compound  symmetry  system  method  remark  surface energy [J/m2]
BaScIrO6(11-20) surface  P312  t_film = 10.6 Å  r2SCAN  -  0.7
Sc4IrCu2Al(10-10) surface  R-3m  t_film = 5.3 Å  PBEsol  -  1.7
Sc2HfIr3(101) surface  P4/mmm  t_film = 11.9 Å  r2SCAN  -  2.3
SrLaAsS(11-20) surface  R3m  t_film = 6.5 Å  SCAN+rVV10  doubtful: it includes the strain energy of another functional's geometry  1.2
Y5RuIr4(110) surface  P4/mmm  t_film = 9.6 Å  PBEsol  -  1.6
BaRhO6I(11-20) surface  P312  t_film = 7.9 Å  mBEEF  doubtful: it includes the strain energy of another functional's geometry  1.0
CrIr5  Cmmm  (010) surface, 5.7 Å film  r²SCAN+SOC  doubtful: it includes the strain energy of another functional's geometry  2.8
ZrNi5B2  Immm  (100) surface, 6.7 Å film  HSE03  doubtful: it includes the strain energy of another functional's geometry  2.4